{"formula": "α-quartz SiO2(0001) with 9.7 geminal silanols per nm²", "case": "etch step (*O)2Si(OH)2 + H2O(g) → (*O)Si(OH)3 + *OH (H2O breaking the Si-O back bond, with a neighbouring group of the surface as the proton's relay), 1.44 nm² cell", "xc": "RPBE//r²SCAN+rVV10", "remark": "r2SCAN+rVV10 missed its lab check on barriers; a higher saddle may lie on the way", "energy barrier from the adsorbed reactants to the transition state [eV]": 2.34, "barrier height relative to the separated reactants [eV]": 2.11, "reverse barrier [eV]": 0.75}
{"formula": "gas-phase DEA reaction HfOF2 + e⁻ → HfOF + F⁻", "xc": "CCSD(T)//ωB97X-D3(BJ)", "remark": "not checked against measurements", "0 K thermochemical threshold energy [eV]": 3.00}